DFT results

* chromium zirconium oxide (CrZr$_{2}$O$_{6}$) in P$\bar{1}$, #2: r²SCAN+U mean free path at which the normalized cumulative κ$_{ph}$ reaches 0.5 at 300 K in r²SCAN+U BTE calculations 18.8 nm, four-phonon scattering fraction for heat-carrying modes at 300 K from the Boltzmann transport equation with r2SCAN+U 2.3 %
* MgV3O7 in Pnma: r²SCAN+U mean free path at which the normalized cumulative κ$_{ph}$ reaches 0.5 at 300 K in r²SCAN+U BTE calculations 5.1 nm, four-phonon scattering fraction for heat-carrying modes at 300 K from the Boltzmann transport equation with r2SCAN+U 23.3 %
* nickel(II) tellurite in Pnma, #62: r²SCAN+U mean free path at which the normalized cumulative κ$_{ph}$ reaches 0.5 at 300 K in r²SCAN+U BTE calculations 27.8 nm, four-phonon scattering fraction for heat-carrying modes at 300 K from the Boltzmann transport equation with r2SCAN+U 4.7 %, Δκ$_{lat}$/κ$_{lat}$ on full isotopic enrichment of every element (r2SCAN+U, 300 K) 1.1 %
* fingerite (Cu$_{11}$V$_{6}$O$_{26}$): r²SCAN+U mean free path at which the normalized cumulative κ$_{ph}$ reaches 0.5 at 300 K in r²SCAN+U BTE calculations 21.7 nm, four-phonon scattering fraction for heat-carrying modes at 300 K from the Boltzmann transport equation with r2SCAN+U 17.3 %, proportion of r2SCAN+U κ$_{lat}$ remaining with grain-boundary scattering in 50 nm grains at 300 K 76.7 %
* MgMnP$_{2}$O$_{7}$ in C2, #5: r²SCAN+U mean free path at which the normalized cumulative κ$_{ph}$ reaches 0.5 at 300 K in r²SCAN+U BTE calculations 2.9 nm, four-phonon scattering fraction for heat-carrying modes at 300 K from the Boltzmann transport equation with r2SCAN+U 24.3 %
* SrV$_{2}$(PO$_{4}$)$_{2}$F$_{2}$ in P1, #1: r²SCAN+U mean free path at which the normalized cumulative κ$_{ph}$ reaches 0.5 at 300 K in r²SCAN+U BTE calculations 21.9 nm, four-phonon scattering fraction for heat-carrying modes at 300 K from the Boltzmann transport equation with r2SCAN+U 7.4 %
* NiGeO2 in P1: r²SCAN+U mean free path at which the normalized cumulative κ$_{ph}$ reaches 0.5 at 300 K in r²SCAN+U BTE calculations 21.0 nm, four-phonon scattering fraction for heat-carrying modes at 300 K from the Boltzmann transport equation with r2SCAN+U 25.1 %, proportion of r2SCAN+U κ$_{lat}$ remaining with grain-boundary scattering in 50 nm grains at 300 K 67.9 %
* silver zinc manganese oxide (Ag$_{2}$ZnMnO$_{4}$) in P2/m, #10: r²SCAN+U mean free path at which the normalized cumulative κ$_{ph}$ reaches 0.5 at 300 K in r²SCAN+U BTE calculations 51.3 nm, four-phonon scattering fraction for heat-carrying modes at 300 K from the Boltzmann transport equation with r2SCAN+U 18.0 %